Simulation summary

At the r²SCAN+rVV10 level, the reaction WCl4* + H2 → WHCl3* + HCl on Cu2O(100), 5.6 bridging OH per nm², as native-oxide model for Cu, with O-WCl4* from WCl5 + O-H* → O-WCl4* + HCl (A = 1.43 nm² per cell) shows a length of the new W-H bond in the product of 1.69 Å.